Q: What does DFT-r2SCAN give for the W-Co-Al compound W$_{6}$Co$_{5}$Al$_{2}$ (C2/m, #12) (remark: the magnetic order is undecided)?
A: The site magnetic moment (max.) is 1.34 Bohr magnetons, the μ_0M_s is 0.10 T, the spin polarization ratio at the Fermi energy (absolute value) is 6 % and the energy change from FM to the most stable non-FM ordering is -9.1 meV per magnetic atom.

Q: What does r2SCAN+rVV10 give for Ag$_{2}$InSbO$_{6}$ (Cccm, #66) (remark: the magnetic order is undecided)?
A: The site magnetic moment (max.) is 0.17 Bohr magnetons, the μ_0M_s is 0.00 T, the spin polarization ratio at the Fermi energy (absolute value) is 88 % and the energy change from FM to the most stable non-FM ordering is 1 meV per magnetic atom.

Q: What does DFT-r2SCAN give for LiMnPd2 (P-6m2)?
A: The site magnetic moment (max.) is 4.05 Bohr magnetons, the μ_0M_s is 0.00 T, the spin polarization ratio at the Fermi energy (absolute value) is 0.00 % and the energy change from FM to the most stable non-FM ordering is -140 meV per magnetic atom.

Task: estimate the DFT-r2SCAN result for K2FeCrV2O9 (P21/m) (remark: the magnetic order is undecided).
Answer: site magnetic moment (max.) 3.77 Bohr magnetons, μ_0M_s 0.13 T and energy change from FM to the most stable non-FM ordering -35.9 meV per magnetic atom